Calculated properties

3C-silicon carbide (#216), complex of a substitutional P impurity at the Si site and a substitutional B impurity at the Si site, 3C structure, net charge 0, Cs-symmetric geometry; HSE06 at r2SCAN's lattice; average P–C bond length over 4 bonds to the defect P 1.828 Å; average B–C bond length over 3 bonds to the defect B 1.753 Å